When Cd₃Hg₂Se₄Te (space group R3m, no. 160) is calculated with PET-OMAD-S+D3(BJ) (machine-learned potential), the lowest zone-center optical phonon frequency (negative if imaginary) is 14.53 1/cm.

When Ga2Al4P5As (space group P3m1) (-3% biaxial strain in the (0001) plane) is calculated with DFT-PBEsol, the computed minimum vertical band gap is 1.810 eV.

When GaAl₂BSb₄ (space group Imm2, no. 44) is calculated with DFT-PBEsol, the density of states within about 0.2 eV of the Fermi energy is 0.453 states/eV per atom.

We ran MVS on CsGeO (space group I4/mmm, no. 139) and found that its density of states within about 0.2 eV of the Fermi energy is 0.225 states/eV per atom.

When In₂Rh (space group I4/mcm, no. 140) is calculated with DFT-PBEsol, the E_f is -0.36 eV per atom.

When AsSb (space group Fm-3m) is calculated with DFT (LDA) (remark: doubtful: the k-mesh, or the interpolation on it, may be too coarse), the density of states within about 0.2 eV of the Fermi energy is 0.302 states/eV per atom and the mean Fermi speed is 7.311 10⁵ m/s.

When Sc₃Ni₂Cu (space group P3̄m1, no. 164) (-2.4% isotropic strain within the (0001) plane) is calculated with HISS, the volume is 15.8 Å³ per atom.

We ran DFT-PBEsol on Cs₂PtF₆ (space group P3̄m1, no. 164) and found that its volume is 18.4 Å³ per atom.

When BeZn₂SeTe₂ (space group Imm2, no. 44) is calculated with SevenNet-0+D3(BJ) (machine-learned potential), the bulk modulus is 53 GPa.

We ran hybrid DFT (HSE06) on BaBF₅ (space group Pmn2₁, no. 31) (+1% isotropic strain within the (001) plane) and found that its computed band-gap energy is 9.77 eV.

When Ba₂InBiO₆ (space group P4/mmm, no. 123) (ordering with P4/mmm symmetry, 33% of pairs unlike) is calculated with WC (remark: doubtful: it includes the strain energy of another functional's geometry), the energy relative to the ordered Fm3̄m structure is 25.73 meV per atom.

We ran sX-LDA on CaTiAs2O8 (space group C2/m) (on the lattice of CaTiP2O8) and found that its computed band-gap energy is 4.06 eV.